DFT results

Q: What does DFT (PBEsol) give for HfNi2Si2 (I4/mmm) (+1% biaxial strain in the (100) plane)?
A: The density of states within about 0.2 eV of the Fermi energy is 0.533 states/eV per atom, the E(ε) − E(0) is 2.261 meV per atom and the mean biaxial stress (tension positive) is 2.776 GPa.

Q: What does DFT (PBEsol) give for CoMn2 (Fmmm)?
A: The density of states within about 0.2 eV of the Fermi energy is 1.887 states/eV per atom, the average Fermi velocity is 2.138 10⁵ m/s, the spin polarisation of the electronic states near the Fermi level is 12.13 % and the maximum local spin moment is 1.643 Bohr magnetons.

Task: estimate the optB88-vdW result for CuMg3O4 (Pm-3m) (+1% biaxial strain in the (001) plane, other dimensions held).
Answer: density of states within about 0.2 eV of the Fermi energy 0.172 states/eV per atom

Q: What does DFT (PBE) give for a sheet of Ge2S2SeTe (remark: doubtful)?
A: The density of states within about 0.2 eV of the Fermi energy is 0.303 states/eV per atom.